Calculations on a Zn atom (bonded to 4 O; 3.22 Å from the defect) at interstitial H (charge -1; as a hydroxyl; nearest metals Zn at 2.4 Å, In at 2.6 Å, In at 2.6 Å, In at 2.9 Å and Zn at 3.2 Å) in low-density non-crystalline InGaZnO4 (mass density 4.75 g/cm³) with r2SCAN meta-GGA (remark: not checked against measurements; a learned potential made the glass; it may ionize in a larger cell; metals trap two of the electrons, and in HSE06 such forms are almost never as stable as charge +1; without the cell's charged background, about 0.2 eV higher per unit of positive charge; with the core hole its sign may differ) yield an initial-state Zn 1s core-level shift (CLS) from the mean Zn binding energy in the defect-free film of -0.48 eV and a defect-induced initial-state shift in the Zn 1s binding energy of the same atom of -0.32 eV.